{"compound": "LaYTi2O6", "space_group": "P-3m1", "method": "r2SCAN", "total magnetic moment per atom [μ_B/atom]": 0.04}
{"compound": "GeSiCSn", "space_group": "Pmm2, No. 25", "system": "pressurized to 4 GPa", "method": "PBE", "average volume per atom [Å^3/atom]": 17.7}
{"compound": "CdHgSTe", "space_group": "R3m, No. 160", "system": "(0001)-plane biaxial strain: +3%", "method": "PET-OMAD-S (machine-learned potential)", "average volume per atom [Å^3/atom]": 30.7}
{"compound": "InS", "system": "2D form, -1% in-plane biaxial strain", "method": "r2SCAN", "ionisation energy [eV]": 5.98}
{"compound": "Cd₃Hg₄S₄Se₃", "space_group": "R3m, No. 160", "method": "SevenNet-l3i5+D3(BJ) (machine-learned potential)", "wavenumber of the lowest-lying optical phonon at the Brillouin zone centre (negative if imaginary) [cm-1]": 13.43}
{"compound": "BaCaSn2O6", "space_group": "P4/mmm", "system": "-2.4% biaxial strain in the (001) plane, other dimensions held", "method": "LDA", "theoretical Eg^dir [eV]": 3.029}
{"compound": "TiVSi₂", "space_group": "Pmmm, No. 47", "system": "shear strain of +2.4% between the [100] and [010] directions", "method": "r2SCAN", "mean NN distance [Å]": 2.518, "minimum distance from V to its nearest neighbors [Å]": 2.518, "first-shell V bond distance (max.) [Å]": 2.815}
{"compound": "Ba₂CrSbO₆", "space_group": "Fm3̄m, No. 225", "method": "PBE+U", "total magnetic moment per atom [μ_B/atom]": 0.00}
{"compound": "Tb2Cr6AsP4", "space_group": "I4/mmm", "method": "PBE", "a-axis length [Å]": 3.887, "cell parameter along the c axis [Å]": 26.70}
{"compound": "LiSb₂NbO₆", "space_group": "P4mm, No. 99", "method": "HSE06", "theoretical Eg^dir [eV]": 2.063}
{"compound": "ThReB₄", "space_group": "Cmmm, No. 65", "system": "(001)-plane biaxial strain: +1%", "method": "r2SCAN", "a-axis length [Å]": 7.554, "length of lattice vector b [Å]": 9.669, "cell parameter along the c axis [Å]": 3.716, "D_calc [g/cm^3]": 11.29, "mean NN distance [Å]": 2.038, "minimum distance from Re to its nearest neighbors [Å]": 2.332}
{"compound": "ordered Sn₀.₂Si₀.₈C", "space_group": "I4̄m2, No. 119", "method": "PBE", "average volume per atom [Å^3/atom]": 11.5}
{"compound": "ZrSiC2", "space_group": "R3m", "method": "LDA", "remark": "doubtful: the cell is unstable against strain in DFT", "C11 [GPa]": 300.0, "C12 [GPa]": 97.43, "C13 [GPa]": 102.3, "C33 [GPa]": 384.4, "C44 [GPa]": -17.87}
{"compound": "Sn₂SiC", "space_group": "R3m, No. 160", "method": "r²SCAN+rVV10", "average volume per atom [Å^3/atom]": 19.9}
{"compound": "LiFeTiO₄", "space_group": "Imma, No. 74", "method": "PBE+U", "a-axis length [Å]": 5.961, "length of lattice vector b [Å]": 6.001, "cell parameter along the c axis [Å]": 8.484}
{"compound": "Li₂CoMn₃O₈", "space_group": "R3m, No. 160", "system": "(0001)-plane biaxial strain: +0.5%", "method": "SevenNet-0 (machine-learned potential)", "average volume per atom [Å^3/atom]": 10.3}